Zn4Hg2SeSTe4 (space group C2); r²SCAN; mean Zn-site bond distance (CN = 4): 2.594 Å
ZnSnSi2O7 (space group C2); GGA-PBE; mean Zn-site bond distance (CN = 4): 2.080 Å
Zn8S2Se3Te3 (space group Pm); GGA-PBE; mean Zn-site bond distance (CN = 4): 2.531 Å